{"compound": "SiH2Cl2* → SiHCl2* + H* on CsCl-type RuSi(110), Ru/Si termination, 16.5 Ru per nm² precoverage", "system": "0.97 nm² surface supercell", "method": "r2SCAN+rVV10//rev-vdW-DF2", "remark": "the same calculation in rev-vdW-DF2 missed its lab check on clean surfaces' barriers; the program warned about an electronic state; an adsorbed state may be short-lived; it may split as it lands; the surface itself rearranges; no saddle was found on the path; further bonds break past the saddle", "top of the proposed energy profile, referenced to the adsorbed reactant [eV]": 0.12}
{"compound": "surface reaction Si2H6(a) → 2 SiH3(a) on Si-terminated NbSi2 (10-12) precovered with 5.2 I per square nanometre", "system": "1.53 nm² surface supercell", "method": "r2SCAN+rVV10//rev-vdW-DF2", "remark": "the same calculation in rev-vdW-DF2 missed its lab check on clean surfaces' barriers; the surface itself rearranges; an adsorbed state may be short-lived; the layer rearranges into a higher form than its reference, and a lower one may exist; no saddle, and the path may rise further", "top of the proposed energy profile, referenced to the adsorbed reactant [eV]": 1.74}
{"compound": "surface reaction Si2H6(ads) → 2 SiH3(ads) on Si-terminated CoSi2(111) with 6.3 CH2CHCH2 per nm² coadsorbed", "system": "1.12 nm² surface supercell", "method": "r2SCAN+rVV10//rev-vdW-DF2", "remark": "the same calculation in rev-vdW-DF2 missed its lab check on clean surfaces' barriers; the surface itself rearranges; the search may have missed a lower arrangement of the layer; no saddle, and the path may rise further", "top of the proposed energy profile, referenced to the adsorbed reactant [eV]": 2.91, "E_max of the proposed path vs. gas-phase reactant [eV]": 2.56}
{"compound": "reaction MoCp2Cl2* → MoCpCl2* + (Cp)* on Mo(110) precovered with 9.1 CO per nm²", "system": "1.75 nm² surface supercell", "method": "rev-vdW-DF2", "remark": "this method missed its lab check on clean surfaces' barriers; an adsorbed state may be short-lived; the barrier may be far too high, as the path may not begin at the reactant's lowest pose; no saddle, and the path may rise further", "top of the proposed energy profile, referenced to the adsorbed reactant [eV]": 1.22}